[SG4] RhZn7 (Fm-3m), on the lattice of RhPd7: Hill shear modulus = 34.37 GPa, Hill Young's modulus E_H = 91.78 GPa, elastic stiffness constant C11 = 114.3 GPa, elastic stiffness constant C12 = 81.99 GPa, elastic stiffness constant C44 = 56.69 GPa, Poisson's ratio (Voigt–Reuss–Hill average) = 0.335
[SevenNet-l3i5 (machine-learned potential)] trigonal YGeTaO6 (P312): volume per atom = 13 Å3/atom
[rev-vdW-DF2] monoclinic Hf2NbS5Te (Cm): average DOS within approximately ±0.2 eV of the Fermi level = 0.408 states/eV per atom
[GW (G₀W₀@r2SCAN)] orthorhombic C4H16Cl6N2Pt (Immm), -2.4% uniaxial strain along [100], other dimensions held: theoretical energy gap = 4.9 eV
[evGW0@r2SCAN] monoclinic AuZnI3 (gold zinc iodide) (C2/m) (remark: doubtful: the cell's symmetry or starting geometry may have kept it from a lower structure): theoretical energy gap = 2.2 eV
[vdW-DF3-opt1] ZnSi5 (Cmmm): average DOS within approximately ±0.2 eV of the Fermi level = 0.404 states/eV per atom
[rMS-RPBEl] tetragonal Rh-Co compound Rh3Co5 (I-4m2) (remark: doubtful: it includes the strain energy of another functional's geometry): enthalpy of formation = 0.0 eV per atom
[WC] tetragonal LaCuF4 (lanthanum copper fluoride) (P4/mmm): electron band mass = 0.59 m₀